PBEsol predicts that Ge1 Hf2 O8 Sn1 (space group Cmm2) has a formation enthalpy of -2.56 eV atom⁻¹.

HSE06 predicts that Ge (space group P43212) (under biaxial strain of +3% in the (001) plane) has a length of lattice vector a of 6.116 Å, a c of 6.954 Å, a theoretical density of 5.564 g cm⁻³, an avg. NN distance rNN of 2.517 Å, a minimum first-shell distance around Ge of 2.517 Å and a longest Ge bond length in the first coordination shell of 2.542 Å. In experiments on Ge (γ, tP12, P43212), the density is 5880 kg/m³ (metastable, decompressed from high pressure). In experiments on unstrained Ge (γ, tP12, P41212), a = 5.93, c = 6.98 Å (metastable, decompressed from β-Ge).

HSE06 gives At1 Ba2 Cs1 O6 (space group R-3) an atomic volume of 19.9 Å³/atom.

r2SCAN0 gives Al2 Bi1 Sb1 (space group P-4m2) an atomic volume of 30.1 Å³/atom.

SOGGA gives Cd1 Mg1 O2 (space group R3m) (pressure: 2 GPa) a computed Eg of 0.66 eV.

r2SCAN+rVV10 gives Au1 F2 Na1 (space group P63/mmc) a photon energy at which the absorption coefficient reaches 10 μm⁻¹ of 2.346 eV, a reflectance at 589 nm of 18.16 %, a refractive index at 589 nm of 2.476, an Im(ñ) at 589 nm of 0.142, a refractive index at 193 nm of 1.500 and an Im(ñ) at 193 nm of 0.745.

HSE06 predicts that ZrTiGe2O8 (space group C222) has a computed lowest direct band-gap energy E_dir of 4.440 eV.

mTASK gives Ca1 Ge1 N1 (space group P4/nmm) a density of states within about 0.2 eV of the Fermi energy of 0.153 states/eV per atom.

HSE06 gives Ba5RaAs3I3 (space group Cm) a theoretical density of 4.898 g cm⁻³, an avg. NN distance rNN of 3.374 Å, a length of lattice vector a of 8.419 Å, a b-axis lattice constant of 14.58 Å, a c of 8.841 Å and a β (conventional cell) of 108.5 degrees.

r2SCAN predicts that B1 Ga1 N1 P1 (space group Pmc21) (-1.2% strain applied along the [100] axis) has an atomic volume of 11.7 Å³/atom.

r2SCAN-L predicts that Nb3 Pd2 (space group I4/mmm) (remark: doubtful: it includes the strain energy of another functional's geometry) has a formation enthalpy of -0.22 eV atom⁻¹.

PBEsol predicts that C4 Nb1 Si2 Ta1 (space group P3m1) (-1.6% strain applied along the [11-20] axis) has a density of states within about 0.2 eV of the Fermi energy of 0.386 states/eV per atom, an elastic strain energy of 3.247 meV per atom and a stress along the uniaxial loading direction (positive for tension) of -5.313 GPa.

HSE06 predicts that Ti3Cu2 (space group I4/mmm) (at 8 GPa) has a density of states within about 0.2 eV of the Fermi energy of 0.728 states/eV per atom.

LDA predicts that I4 In1 K2 Na1 (space group P2/m) (+0.75% strain applied along the [010] axis) has an atomic volume of 37.7 Å³/atom.

WC predicts that zinc-blende BP (-1% strain applied along the [110] axis) has a computed Eg of 1.03 eV. When unstrained BP (F-43m) is measured, the band gap is 2.0 eV (298 K).

PET-OMAD-S+D3(BJ) (machine-learned potential) gives In5PAs4 (space group R3m) a formation enthalpy of -0.13 eV atom⁻¹.

MS0 gives Hg1 Mn4 Se1 Te4 (space group I-4) (in the Cd4HgSeTe4 lattice) a net magnetic moment μ of 2.00 μB per atom.

r2SCAN gives As1 Ga2 P1 (space group P3m1) (+3.38% [11-20]/[1-100] shear strain) (remark: without LO-TO splitting) a maximum zone-center phonon frequency (no LO-TO splitting) of 380 cm^-1.

PET-MAD-S 1.6 (machine-learned potential) predicts that BaSrLa2Ag8 (space group Immm) has a formation enthalpy of -0.31 eV atom⁻¹.

evGW@r2SCAN predicts that Li3PSe3S (space group Cm) has a computed lowest direct band-gap energy E_dir of 4.301 eV.

MACE-MPA-0+D3(BJ) (machine-learned potential) gives Li2 Mg1 O2 Se2 Sr2 (space group I4/mmm) a softest optical mode frequency at q = 0 (negative if unstable) of 93.14 cm^-1.

PET-OMAD-S (machine-learned potential) gives Al2GaAs3 (space group R3) a formation enthalpy of -0.38 eV atom⁻¹.

r2SCAN predicts that Nb2SbAu9 (space group P-3m1) has a theoretical density of 15.56 g cm⁻³, a length of lattice vector a of 6.162 Å and an average distance from the Sb site to its 12 nearest neighbors of 2.998 Å.

PBEsol predicts that LaCu4In (space group F-43m) has a Voigt–Reuss–Hill shear modulus of 42.38 GPa, a Young's modulus E in the Hill approximation of 112.2 GPa, a c11 of 149.7 GPa, a c12 of 84.75 GPa, a c44 of 50.63 GPa and a νH of 0.324.

PBEsol gives Al6 As1 P5 (space group C222) (remark: without LO-TO splitting) a maximum zone-center phonon frequency (no LO-TO splitting) of 442 cm^-1.

PET-OMAD-S (machine-learned potential) predicts that ZrNb2Mo3 (space group P4/mmm) has a bulk modulus B of 174 GPa.

PET-MAD-S 1.6 (machine-learned potential) gives Au2 Ba1 In2 Mg1 (space group P-3m1) a c44 of 14.82 GPa, a νH of 0.350, a vL (polycrystal) of 3.159 km s⁻¹, a transverse acoustic velocity vT in polycrystalline form of 1.518 km s⁻¹ and an elastic Debye temperature θD of 172.6 K.

PET-OMAD-S+D3(BJ) (machine-learned potential) gives Au1 Li1 Mg1 Zr1 (space group F-43m) a vL (polycrystal) of 4.619 km s⁻¹, a transverse acoustic velocity vT in polycrystalline form of 2.548 km s⁻¹ and an elastic Debye temperature θD of 330.7 K.

PBEsol gives Al1 Ga3 N2 Sb2 (space group Cmm2) (in the Ga3AlN2As2 lattice) (remark: without LO-TO splitting) a maximum zone-center phonon frequency (no LO-TO splitting) of 652 cm^-1.

PBEsol gives Ba1 Be1 O4 Si1 (space group Cm) a formation enthalpy of -3.01 eV atom⁻¹.

HSE06 gives Na3As-type Na3Sb (pressure: 8 GPa) a length of lattice vector a of 4.949 Å, a c of 8.692 Å, a theoretical density of 3.437 g cm⁻³, an avg. NN distance rNN of 2.857 Å, a minimum first-shell distance around Sb of 2.857 Å and a longest Sb bond length in the first coordination shell of 3.194 Å. Experiment gives Na3Sb (Na3As type, P63/mmc) at ambient pressure a density of 2.67 g/cm³. Experiment gives Na3Sb (α, hexagonal, P63/mmc) at ambient pressure a = 5.36, c = 9.5 Å.

PBEsol gives In4Al2P3Sb3 (space group P3m1) (+0.8% uniaxial strain along [11-20]) an atomic volume of 28.1 Å³/atom.